{"formula": "HfTa2Nb2C5", "sg": "Cm", "case": "neutral Nb vacancy (site 2 of 2), 30-atom cell, from the pure elements", "xc": "r²SCAN+SOC", "remark": "doubtful: it includes the strain energy of another functional's geometry", "formation energy [eV]": 4.64}
{"formula": "Li2CoTiO4", "sg": "C2/m", "case": "Ni atom occupying a Li lattice site, 25% Ni", "xc": "GGA-PBE", "net spin moment of the cell [μB]": 7, "largest spin moment on one atom [μB]": 2.278}
{"formula": "CoNi2Al3(10-10) slab", "sg": "P-3m1", "case": "17.5 Å film", "xc": "rev-vdW-DF2", "work function [eV]": 4.62}
{"formula": "LiBC5", "sg": "Amm2", "xc": "GGA-PBE", "volume [Å³/atom]": 9.3}
{"formula": "CsTlI3", "sg": "Pm-3m", "xc": "LDA", "volume [Å³/atom]": 44.3}
{"formula": "Bi2Te2S", "case": "2D sheet", "xc": "HSEsol", "electron affinity [eV]": 4.60}
{"formula": "Hf3Si3P8", "sg": "C2", "case": "neutral P on the Si site (4-fold site), 28-atom cell", "xc": "r²SCAN", "mean outward shift of the defect site's first shell of neighbours [Å]": -0.071, "largest shift of a host atom [Å]": 0.105}
{"formula": "Mg3ZnO4", "sg": "Pm-3m", "case": "Al substituting for Zn, 1 in 4", "xc": "GGA-PBEsol", "remark": "doubtful", "net spin moment of the cell [μB]": 0.335, "largest spin moment on one atom [μB]": 0.018}
{"formula": "SrCaAl2O6", "sg": "P4/mmm", "case": "neutral O vacancy (site 2 of 2), 30-atom cell, from the pure elements", "xc": "MACE-MPA-0 (machine-learned potential)", "formation energy [eV]": 0.05}
{"formula": "InAl3NAs3", "sg": "Cm", "case": "neutral missing As atom (site 1 of 2), 32-atom cell, from the pure elements", "xc": "GGA-PBEsol", "formation energy [eV]": 2.22}
{"formula": "Fe4Sb3AsS4", "sg": "P1", "xc": "PET-OMat-S (machine-learned potential)", "formation energy [eV/atom]": -0.37}
{"formula": "In6N5P", "sg": "P3m1", "case": "neutral missing N atom (site 4 of 5), 36-atom cell", "xc": "GGA-PBEsol", "mean outward shift of the defect site's first shell of neighbours [Å]": -0.073, "largest shift of a host atom [Å]": 0.108}
{"formula": "Fe3CoPdNi", "sg": "Amm2", "case": "Pt substituting for Pd, 16.7% Pt", "xc": "GGA-PBE", "lattice constant a [Å]": 3.604, "lattice constant b [Å]": 3.718, "lattice constant c [Å]": 10.95, "mean distance from the doped site to its 12 nearest neighbours [Å]": 2.612, "change in volume per atom [%]": 0.098}
{"formula": "Zr3Ti10Mo2N15", "sg": "P1", "case": "close pair", "xc": "r²SCAN+SOC", "density of states within about 0.4 eV of the Fermi level [states/eV per atom]": 0.378}
{"formula": "In6TeSe3S2", "case": "P atom occupying a S lattice site in a sheet, 1 in 6", "xc": "GGA-PBEsol", "lattice constant a [Å]": 6.952, "height between the outermost atoms [Å]": 5.511, "mean distance from the doped site to its 3 nearest neighbours [Å]": 2.516, "change in area per atom [%]": 1.011}
{"formula": "SnSiO4(010) slab", "sg": "P21/c", "case": "6.8 Å film", "xc": "RPBE+D3", "remark": "doubtful: it includes the strain energy of another functional's geometry", "surface energy [J/m2]": 1.17}
{"formula": "TiPtSTe3", "sg": "Pm", "case": "Sb atom occupying a Te lattice site (site 2 of 3), 1 in 12", "xc": "LDA", "density of states within about 0.4 eV of the Fermi level [states/eV per atom]": 0.299}
{"formula": "SrCu2As2", "sg": "I4/mmm", "case": "(100) surface, 8.3 Å film", "xc": "r²SCAN", "density of states within about 0.2 eV of the Fermi level [states/eV per atom]": 0.259}
{"formula": "MoAl12", "sg": "Im-3", "case": "neutral Mo-on-Al antisite, 26-atom cell, Mo-rich", "xc": "LDA", "remark": "doubtful: it includes the strain energy of another functional's geometry", "formation energy [eV]": 0.57}
{"formula": "GeSi3", "sg": "C2/m", "case": "Ga atom occupying a Ge lattice site, 1 in 8", "xc": "GGA-PBEsol", "remark": "doubtful", "mean distance from the doped site to its 4 nearest neighbours [Å]": 2.414}
{"formula": "Bi5SbTe9", "sg": "Cm", "case": "2D sheet, 1 layer", "xc": "PBE+D3(BJ)", "ionization potential [eV]": 5.26}
{"formula": "Rh3CoNi2", "sg": "R32", "xc": "SevenNet-0 (machine-learned potential)", "volume [Å³/atom]": 12.7}
{"formula": "AuCuIn8", "sg": "C222", "case": "(010) surface, 6.1 Å film", "xc": "AM05", "work function [eV]": 3.87}
{"formula": "Na2Te", "case": "(110) thin film, about 8 Å thick, with K for the outermost Na", "xc": "HSE06@PBE", "calculated band gap [eV]": 2.45}
{"formula": "InGa4Sb5(11-20) slab", "sg": "R3m", "case": "4.5 Å film", "xc": "PET-OMAD-S+D3(BJ) (machine-learned potential)", "surface energy [J/m2]": 0.66}
{"formula": "ε-GaTe", "sg": "P-6m2", "case": "sheet, 1 layer", "xc": "PBEsol+D3", "cleavage energy [J/m2]": 0.34}
{"formula": "Hf5Zr3Si8", "sg": "C2", "xc": "r²SCAN", "remark": "doubtful: it includes the strain energy of another functional's geometry", "formation energy [eV/atom]": -0.90}
{"formula": "AlIn4GaTe3Se3", "case": "2D sheet", "xc": "HSE06@PBE", "remark": "doubtful", "ionization potential [eV]": 5.86}
{"formula": "In5P3Sb2", "sg": "I-4m2", "case": "(100) surface, 4.3 Å film", "xc": "GGA-PBEsol", "surface energy [J/m2]": 0.46}
{"formula": "ZrSiC2", "sg": "Cm", "xc": "r²SCAN+rVV10", "formation energy [eV/atom]": -0.17}
{"formula": "CrTaO4(110) slab", "sg": "I41md", "case": "9.3 Å film", "xc": "r²SCAN+rVV10", "ionization potential [eV]": 6.79}
{"formula": "Sc2Y", "sg": "R-3m", "xc": "GGA-PBEsol", "volume [Å³/atom]": 25.8}